Simulation summary

[DFT (LDA)] double perovskite Ba2LuNbO6: shear modulus = 97 GPa, Young's modulus = 244 GPa
[HSEsol] Ag8AsIIn8S7Te7 in P1, No. 1, no spin: computed band gap = 1.0 eV
[r²SCAN+rVV10] Ce2GdRb5S8 in C2/m, No. 12 (remark: the magnetic order is undecided): largest atomic moment = 6.98 μB, magnetisation = 0.17 T, lead of parallel spins over the best other order = 0.0 meV per magnetic atom
[r²SCAN+rVV10] C12F10 in Fdd2, No. 43: computed band gap = 4.1 eV
[DFT-r2SCAN] C8CsHf8P4Se8Ta8 in P-6m2, No. 187: volume = 19 Å³ per atom
[r²SCAN+rVV10] MgSe5Sn4 in R-3m, No. 166: volume = 26 Å³ per atom
[DFT-HSE06] ordered HfGe0.5Si0.5O4 in I-4, No. 82: computed band gap = 6.5 eV
[DFT-r2SCAN] BaP2Si in I-42d, No. 122: energy above competing phases = 40 meV/atom